CrAl₈(001) surface [No. 139], film thickness 7.8 Å
functional: HSE
magnetic moment: 0.44 Bohr magnetons per atom

MgMnRhPt [F-43m], (110) surface, 8.6 Å film
functional: r²SCAN
magnetic moment: 1.18 Bohr magnetons per atom

oP10-FeB₄(010) surface, film thickness 5.3 Å
functional: r²SCAN
magnetic moment: 0.21 Bohr magnetons per atom

MnSnSe₄ [No. 10], sheet, 1L
functional: PBEsol+SOC
magnetic moment: 0.48 Bohr magnetons per atom

TiMn2S6 [C2/m]
functional: r²SCAN
magnetic moment: 0.67 Bohr magnetons per atom

Ca2CoCuO4 [Cmmm]
functional: r2SCAN+rVV10
remark: doubtful
magnetic moment: 0.25 Bohr magnetons per atom

CaMnFeGe2 [I-4m2], (100) surface, 3.9 Å film
functional: DFT-LDA
magnetic moment: 0.98 Bohr magnetons per atom

CrNiRh2 [P4/mmm]
functional: OFR2
remark: doubtful
magnetic moment: 0.22 Bohr magnetons per atom

YbMn₂Ge₂(100) surface [No. 139], film thickness 3.9 Å
functional: r²SCAN
remark: 4f moments left out
magnetic moment: 1.41 Bohr magnetons per atom

Co2Ni3 [I4/mmm]
functional: r2SCAN+rVV10
magnetic moment: 1.16 Bohr magnetons per atom

Cr₂ZrS₄ [No. 12]
functional: GGA-PBEsol
magnetic moment: 0.85 Bohr magnetons per atom

Ru₂Co₃, (100) film, ~11 Å slab cut parallel to {211} of the cubic parent structure, with Fe occupying the outermost Ru sites
functional: r²SCAN
magnetic moment: 1.66 Bohr magnetons per atom

Sr₂Cu₂CoO₂Se₂ [No. 139]
functional: GGA-PBEsol
magnetic moment: 0.24 Bohr magnetons per atom

Cd₄MnS₄Se(100) surface [No. 82], film thickness 13.8 Å
functional: HISS
magnetic moment: 0.50 Bohr magnetons per atom

Ru₃CoAl₄(100) surface [No. 139], film thickness 4.2 Å
functional: HSE
magnetic moment: 0.28 Bohr magnetons per atom

FeSbTe(001) surface [No. 14], film thickness 5.9 Å
functional: GGA-PBEsol
magnetic moment: 0.43 Bohr magnetons per atom

ordered MnNi₆In₀.₅Ga₀.₅ [No. 139]
functional: optPBE-vdW
magnetic moment: 0.65 Bohr magnetons per atom

inverse Heusler Fe₂CoSi(110) surface, film thickness 5.9 Å
functional: optB88-vdW
magnetic moment: 1.38 Bohr magnetons per atom

TaFeGe [Pnma], (010) surface, 7.6 Å film
functional: TM
magnetic moment: 0.42 Bohr magnetons per atom

FeOsAl4 [Pmc21]
functional: GGA-PBEsol
magnetic moment: 0.03 Bohr magnetons per atom

Ti₃NbCo₈Al₄ [No. 221]
functional: rSCAN
magnetic moment: 0.31 Bohr magnetons per atom

RbMnCl₃ [No. 127]
functional: r2SCAN+rVV10
remark: not the ground state
magnetic moment: 1.00 Bohr magnetons per atom

Fe6Ga2Al [C2/m], (100) surface, 7.9 Å film
functional: r2SCAN+rVV10
remark: doubtful: the cells may differ in a second way, such as a distortion that only some of them made, so their differences needn't come from the stated change
magnetic moment: 1.73 Bohr magnetons per atom

AuCoF6 [P-1]
functional: rVV10
magnetic moment: 0.50 Bohr magnetons per atom